First-principles data

the oxidative addition of HBr to Ir(acac)(CO)2 to form IrH(acac)Br(CO)2 in the gas phase (acac: acetylacetonate) was studied in ωB97X-D3(BJ) (remark: the path may end in a higher isomer of the product), where its d(Br–H) of the broken bond in the product equals 4.14 Å, its Mayer bond order of the broken Br-H bond in the product equals 0.12, its length of the new iridium–bromine bond in the reaction product equals 2.56 Å, its MBO of the newly formed Ir–Br bond in the product equals 0.59, its length of the new iridium–hydrogen bond in the reaction product equals 1.59 Å and its MBO of the newly formed Ir–H bond in the product equals 0.81. Within LDA + Landauer transport, the Σ9 (221) twin boundary in B20 CoSi (remark: the same calculation in r2SCAN missed its lab check on pure metals' clean boundaries; sensitive to the cell, as the crystal has few channels; its magnetic state is unsure) is found to have a RA of 25.8 fΩ m², a mean electron reflection probability of 67.2 % and a Landauer conductance per unit area of 0.02609 ×10¹⁵ S/m². Within r2SCAN with semicore states, an O atom (bonded to 3 Ga at 1.84 to 2.01 Å) in Ga2O3 (amorphous) (non-defective cell, melt-quench realization 7) (remark: such values missed their lab check; a learned potential made the glass) is found to have a ¹⁷O QCC (C_Q) of 6.70 MHz. Within r2SCAN+rVV10, the band of the torsion of OH bonded to Si (one mode per cell) at the reacting site before the step O-HfI3* + H → O-HfI2* + HI (earlier: HfI4 binds at O-H and loses I as HI) on α-cristobalite SiO2(101) with 4.9 single silanols per nm² (1.6 nm² cell) (remark: such values missed their lab check in r2SCAN+rVV10) is found to have a harmonic vibrational frequency of 458 cm^-1 and a harmonic wavenumber with deuterium substituted for hydrogen of 328 cm^-1. A free-standing wire, 0.48 nm across and running along [110], of Al3Zr (zirconium trialuminide) (I4/mmm) (D023, Al4Zr2 per 6-atom repeat) was studied in DFT-r2SCAN, where its proportion of bulk bonds up to 3.4 Å long missing from the unrelaxed as-cut structure equals 56 % and its fraction of undercoordinated atoms in the ideal bulk-cut structure equals 100 %. A Zn atom (bonded to 4 O; 2.75 Å from the defect) at an O vacancy holding two H (charge +2; as one H on metal and a hydroxyl; the missing O was bonded to 3 In; nearest metals In at 1.9 Å, In at 2.3 Å, In at 2.7 Å, Zn at 3.3 Å and Zn at 3.4 Å) in non-crystalline In-Zn oxide of metal composition In:Zn = 1:1 was studied in LAK on r2SCAN geometries (remark: such values missed their lab check; a learned potential made the glass; includes a lasting rearrangement of the glass), where its ⁶⁷Zn C_Q equals 24.3 MHz. Within RPBE//r2SCAN+rVV10, the reaction H2(g) + Cl* → H* + HCl(g) (exchange with a surface group; the molecule's H atom bonds to the surface group's Cl atom, and the rest of the molecule stays on the surface) at a surface Ga atom on otherwise clean GaP(110) (a neighbouring P is H-terminated, 1.25 nm² supercell) (remark: not checked against measurements; includes a rearrangement of the surface; that state lies past the path's highest saddle) is found to have an E(pre-reaction complex) − E(surface) − E(gas-phase reactant) of 0.05 eV. Within DFT-PBEsol, interstitial aluminum (Al_{i}) in c-boron phosphide (net charge: +2, unpaired electrons: 1) (remark: from a small supercell, whose images affect the defect strongly; sensitive to a small gap between the defect's levels) is found to have an Al self-force constant (same in all directions) of 19.3 eV/Å². Within DFT-HSE06, V_O+H near the interface of the HfO2/SiO2/Si(001) stack (model 2) (1.0 Å into amorphous SiO2 from interface 1, the upper Si(001) face against SiO2) (remark: one site in one model; this method missed its lab check) is found to have an isotropic 29Si hyperfine splitting constant of the atom bearing the most spin density, in the 0 charge state of -452.3 MHz. An N atom (in C4H12N2Sn; bonded to 2 C and Sn) of the adsorbed product of the step O-H* + O-Sn(NMe2)3* → (O)2Sn(NMe2)2* + HNMe2 (earlier: Sn(NMe2)4 binds at O-H and loses NMe2 as HNMe2) on rutile SnO2(110) hydroxylated to 4.7 terminal OH and 4.7 bridging OH per nm² (at a coverage of 0.78/nm²) was studied in r2SCAN ΔSCF on r2SCAN+rVV10 geometries (remark: its lab check passed, but had no case like this; the product may have lower forms), where its EB(N 1s) (adsorbate-free surface E_vac = 0, calibrated to one experimental line) equals 403.68 eV. dissociation of adsorbed Si2H6 into 2 SiH3* on Si-terminated NiSi2(111) precovered with 1.7 PF3 nm⁻² (in-plane cell area 1.15 nm²) was studied in harmonic transition-state theory on r2SCAN+rVV10//rev-vdW-DF2 (remark: the same calculation in rev-vdW-DF2 missed its lab check on clean surfaces' barriers; only an estimate, as no saddle converged), where its log10 kf(200 °C) in s⁻¹ equals 3.9, its log10 kf(300 °C) in s⁻¹ equals 5.2, its log10 kf(400 °C) in s⁻¹ equals 6.2 and its log10(sr) at 300 °C, with sr the reactive sticking coefficient without blocking by the layer equals -6.7. the surface reaction Al(CH3)2Cl(ads) → Al(CH3)2(ads) + Cl(ads) on Al/Ir-terminated IrAl(110) initially covered with 9.8 F adatoms per nm² (in-plane cell area 1.02 nm²) was studied in rev-vdW-DF2 (remark: this method missed its lab check on clean surfaces' barriers; the layer has a lower arrangement that the search missed; the saddle has no imaginary mode on a rigid slab; the surface itself rearranges; the layer rearranges into a higher form than its reference, and a lower one may exist; the search may have missed a lower arrangement of the layer; may include a further rebuilding of the surface), where its transition-state energy relative to the gas-phase reactant equals -2.47 eV. Within DFT-PBEsol, the band of the antisymmetric C-H stretch of CH3 bonded to C (4 modes per cell) at the reacting site after the step Ru(dmbd)(CO)3 → Ru(dmbd)(CO)2* + CO* (dmbd = 2,3-dimethylbutadiene) on Mo(110) (clean) (in-plane cell area of 1.1 nm²) (remark: not checked against measurements; the product may have lower forms) is found to have an out-of-plane IR intensity per cell of 7.2 km/mol. the vapor-phase conversion of RuHCl(CO)3 and AlH3 into RuH2(CO)3 and AlH2Cl by exchange of ligands was studied in CCSD(T)//ωB97X-D3(BJ) (remark: not checked against measurements), where its reaction enthalpy ΔHr (298 K) equals -68.3 kJ mol⁻¹. Within DFT-r2SCAN, a Ga atom (bonded to 4 O and 1 H; to 4 O without the defect; 1.80 Å from the defect) at an O vacancy with one H 4.0 Å away (charge +1; as H on metal; the missing O was bonded to 1 In and 2 Zn; the metals nearest to the vacant site are Zn at 1.8 Å, In at 2.2 Å, Zn at 2.3 Å, In at 2.8 Å and Ga at 3.1 Å) in a-InGaZnO4 obtained at a quenching rate of 270 K ps⁻¹ (remark: not checked against measurements; a learned potential made the glass; includes a lasting rearrangement of the glass; without the cell's charged background, about 0.2 eV higher per unit of positive charge; with the core hole its sign may differ) is found to have an initial-state Ga 1s core-level binding energy shift relative to the Ga average in the defect-free film of 0.32 eV and a Ga 1s BE shift (initial state only, same atom, defective minus pristine) of -0.01 eV. Within rev-vdW-DF2, an ordered monolayer of the alkyne C20H38 (R-C≡CH → RCC* + ½ H2, R = octadecyl) on bare RuAl(110) (3.19 molecules per nm², 2 per cell) (remark: this kind of calculation missed its lab check; r2SCAN+rVV10's magnetism here may be an artefact; such tilts were far too large) is found to have a mean θ_tilt (tail axis to surface normal) of 58.5 deg. Within r2SCAN ΔSCF on HSE06 geometries, an N atom (bonded to 2 Si at 1.72 to 1.77 Å and 1 Sb at 2.18 Å; bonded to the added Sb; 5.1 Å into the amorphous Si3N4 from the other interface) at a Si dangling bond (backed by three N) with Sb in place of the Si (charge 0; 6.6 Å into the amorphous Si3N4 from the interface) in a stack of Si3N4 capped with SiO2 (remark: atoms' shifts narrowly missed their lab check; one small model of the interface) is found to have a nitrogen 1s binding energy minus its average over the interior of the amorphous Si3N4 lacking the defect of -0.33 eV. Within DD-PBE0 on HSE06 geometries, the carbon-magnesium pair (CO–MgAl) in alpha-alumina (charge -1, spin 1, about C1 symmetry, nucleus: Al with 5 O at 1.87 to 2.01 Å and 1 C at 1.90 Å, 1.9 Å from the atom with the most spin) (remark: the isotropic part lacks core polarization) is found to have an isotropic hyperfine parameter a for ²⁷Al of -27.4 MHz and a ²⁷Al anisotropic hyperfine constant b (A∥ = a + 2b) of 1.38 MHz. InP (F-43m) with Y on 3.12% of the In sites (6.1×10²⁰ cm⁻³) (periodic array of neutral dopants, at the undoped r2SCAN+rVV10 lattice, no spin-orbit coupling) was studied in DFT-r2SCAN (remark: not checked against measurements), where its host-band free-carrier density normalised to the dopant density equals 0.00. the SiH(OH)2-SiH3 silicon model cluster with its Si-Si bond oxidized by CH3C(O)OOH + HF in aqueous solution (stepwise oxidation mechanism, with 3 additional explicit waters, etchant as a preformed complex at 1 M) was studied in ωB97M-V/SMD//B3LYP-D4 (remark: this method missed its lab check; in ωB97M-V/SMD it lies below a neighboring minimum, so is no barrier from that side), where its Gibbs free energy of the first transition state (Si-O bond formation and H transfer) relative to the separated reactants at 25 °C equals 62.0 kJ mol⁻¹ and its Gibbs free energy of the second transition state (H transfer) relative to the separated reactants at 25 °C equals 60.5 kJ mol⁻¹. one Ni interstitial in carbon-doped oxide (SiCOH) with a methyl-to-Si ratio of 1/3 (net charge 0, mean of the cells) was studied in DD-PBE0 on r2SCAN geometries (remark: not checked against measurements; the glass is a bond-switching model; an electronic state is unsure), where its activation barrier for moving 10 Å from the ground-state site equals 1.21 eV. An O atom (bonded to 1 In and 2 Zn; 3.80 Å from the defect) at interstitial H (charge +1; as a hydroxyl; nearest metals Zn at 2.3 Å, Zn at 2.5 Å, Zn at 2.5 Å, In at 2.6 Å and Zn at 2.7 Å) in non-crystalline In-Zn oxide of metal composition In:Zn = 1:2 was studied in LAK on r2SCAN geometries (remark: such values missed their lab check; a learned potential made the glass), where its ¹⁷O QCC (C_Q) equals 4.04 MHz. Within DFT-HSE06, V_O–F complex near the a-Al2O3/a-SiO2 interface (depth in a-Al2O3 = 2.1 Å, relative to interface 1) (remark: one site in one model; includes a wider rearrangement of the stack; not checked against measurements) is found to have an Eb (positive if bound) vs. interstitial F 5.1 Å into amorphous Al2O3, EF at the conduction band minimum of amorphous Al2O3 of -0.13 eV. An O atom (bonded to 2 In and 1 Ga; 3.44 Å from the defect) at interstitial H (charge -1; as H on metal; nearest metals In at 1.9 Å, In at 1.9 Å, In at 2.8 Å, Ga at 3.0 Å and Ga at 3.1 Å) in amorphous In-Ga-Zn oxide (In:Ga:Zn = 2:3:1) was studied in LAK on r2SCAN geometries (remark: such values missed their lab check; a learned potential made the glass; usually not the lowest form at this charge; includes a lasting rearrangement of the glass), where its ¹⁷O QCC (C_Q) equals 4.65 MHz. Within ωB97M-V/SMD//B3LYP-D4, the reaction of OH⁻ with Ge(OGeH3)(GeH3)2-GeH3 in water breaking the Ge-Ge bond (cluster model of Ge under native GeOx) (reactants plus 3 explicit H2O, etchant conc. 1 M, direct non-adduct route) (remark: this method missed its lab check; no saddle was found, so a constrained structure stands in for it) is found to have an electronic energy of the first transition state relative to the separated reactants (Ge-O forms and Ge-Ge breaks) of 2.1 kJ/mol. An O atom (bonded to 1 In, 1 Ga and 2 Zn; 2.78 Å from the defect) at interstitial H (charge -1; as H on metal; nearest metals In at 1.8 Å, In at 2.3 Å, Ga at 2.4 Å, Ga at 2.7 Å and Ga at 3.1 Å) in amorphous 1:3:2 indium-gallium-zinc oxide was studied in DFT-r2SCAN (remark: such values missed their lab check; a learned potential made the glass; usually not the lowest form at this charge; includes a lasting rearrangement of the glass; the sign means little, as η is near 1), where its ¹⁷O QCC (C_Q) equals 3.51 MHz and its η (EFG) equals 1. Within PBEsol + Landauer transport, Mo substituting for Sc at the Σ11 (113)[1-10] symmetric tilt grain boundary in L12 Al3Sc (0.9 solute atoms per nm²) (remark: the same calculation in r2SCAN missed its lab check on pure metals' clean boundaries; may not be converged) is found to have a change in specific resistance relative to the clean grain boundary of 0.040 fΩ m², a RA of 1.75 fΩ m², a mean electron reflection probability of 50.2 % and a Landauer conductance per unit area of 0.2865 ×10¹⁵ S/m². N on O's site next to a vacancy of In in bixbyite In2O3 (Ia-3) (charge 0, C1 symmetry, local vibrational mode: the highest of 2, mainly a stretch of O-N) was studied in DFT-r2SCAN (remark: its lab check passed, but had no case like this), where its harmonic frequency equals 1453 cm^-1, its harmonic wavenumber after ¹⁴N → ¹⁵N isotopic substitution at the defect N atom equals 1426 cm^-1 and its harmonic wavenumber after ¹⁶O → ¹⁸O isotopic substitution of one oxygen atom 1.25 Å from the defect's nitrogen equals 1416 cm^-1. Within r2SCAN+rVV10//rev-vdW-DF2, CH3Cl* dissociating to CH3* + Cl* on Al/Cu-terminated η2-CuAl(001) (b < c < a) (remark: the same calculation in rev-vdW-DF2 missed its lab check) is found to have a forward barrier Ea,fwd, referenced to the adsorbed reactant of 0.47 eV and a transition-state energy relative to the gas-phase reactant of -0.02 eV. An O atom (bonded to 2 In, 1 Ga and 1 Zn; 3.88 Å from the defect) at an O vacancy with one H 2.2 Å away (charge -1; as H on metal; the missing O was bonded to 2 Ga and 1 Zn; the metals nearest to the vacant site are Ga at 1.6 Å, Zn at 1.7 Å, Ga at 2.7 Å, Zn at 3.1 Å and Zn at 3.2 Å) in amorphous 1:1:2 indium-gallium-zinc oxide was studied in HSE06 on r2SCAN geometries (remark: such values missed their lab check; a learned potential made the glass; metals trap two of the electrons, and in HSE06 such forms are almost never as stable as charge +1; includes a lasting rearrangement of the glass), where its ¹⁷O QCC (C_Q) equals 3.16 MHz. Within r2SCAN+rVV10, a lone chromium (Cr) atom on free-standing pristine monolayer 1H-WSe2, lattice stretched 6% in both in-plane directions (remark: not checked against measurements; the top is a crossing of two electronic states; a trap on the path costs more to leave) is found to have a through-plane migration barrier across the sheet from the landing site of 0.87 eV. The recoil ejection of SiCl from the surface of β-Si3N4(0001) with 6.0 NH2 and 6.0 NH per nm², then modified (NH2 replaced by Cl: 0.7 per nm²) (centre-of-mass kick of 37.37 eV on SiCl along the outward normal, anchored by 3 Si-N bonds, Si 2.30 Å under the highest atom, 1.50 nm² cell, 0 K, one trajectory, fragment defined as the kicked atoms plus attached ligands, excluding any that came off) was studied in r2SCAN molecular dynamics, where its F_restore on the departing fragment, t = 5.08 fs equals 7.58 eV/Å, its F_restore on the departing fragment, t = 10.23 fs equals 9.27 eV/Å, its F_restore on the departing fragment, t = 15.46 fs equals 6.24 eV/Å, its F_restore on the departing fragment, t = 21.62 fs equals 3.73 eV/Å, its F_restore on the departing fragment, t = 26.93 fs equals 3.43 eV/Å and its F_restore on the departing fragment, t = 33.24 fs equals 3.66 eV/Å.